An O atom (bonded to 4 In; 3.46 Å from the defect) at interstitial H (charge +1; as a hydroxyl; nearest metals In at 2.6 Å, In at 2.6 Å, In at 2.7 Å, Zn at 2.8 Å and Zn at 2.9 Å) in amorphous indium zinc oxide with an atomic In:Zn ratio of 2:1 was studied in LAK on r2SCAN geometries (remark: such values missed their lab check; a learned potential made the glass), where its oxygen-17 quadrupolar coupling C_Q equals 3.14 MHz.
Within HSE06 on r2SCAN geometries, an O atom (neighbours Ga at 1.85 Å (which has 4 O), Ga at 1.86 Å (4 O), Zn at 2.03 Å (4 O); 3.43 Å from the defect) at an O vacancy (charge 0; the missing O was bonded to 1 In, 1 Ga and 1 Zn; nearest metals In at 1.3 Å, Ga at 1.7 Å, Zn at 3.2 Å, In at 3.4 Å and Zn at 3.5 Å) in amorphous indium gallium zinc oxide with an atomic ratio of In:Ga:Zn = 1:2:1 (remark: such values missed their lab check; a learned potential made the glass; includes a lasting rearrangement of the glass) is found to have an oxygen-17 quadrupolar coupling C_Q of 5.54 MHz and a quadrupole asymmetry parameter η of 0.50.
An O atom (bonded to 2 In and 1 Zn at 1.91 to 2.14 Å) in amorphous indium gallium zinc oxide with an atomic ratio of In:Ga:Zn = 10:1:1 (defect-free, quenched sample 6) was studied in HSE06 on r2SCAN geometries (remark: such values missed their lab check; a learned potential made the glass), where its oxygen-17 quadrupolar coupling C_Q equals -3.06 MHz.
Within LAK on r2SCAN geometries, an O atom (bonded to 1 In and 3 Zn; 3.89 Å from the defect) at interstitial H (charge -1; as a hydroxyl; nearest metals Zn at 2.5 Å, Zn at 2.6 Å, Zn at 2.6 Å, Zn at 2.7 Å and In at 2.7 Å) in amorphous indium zinc oxide with an atomic In:Zn ratio of 1:5 (remark: such values missed their lab check; a learned potential made the glass; it may ionize in a larger cell; metals trap two of the electrons, and in HSE06 such forms are almost never as stable as charge +1; includes a lasting rearrangement of the glass) is found to have an oxygen-17 quadrupolar coupling C_Q of -2.50 MHz.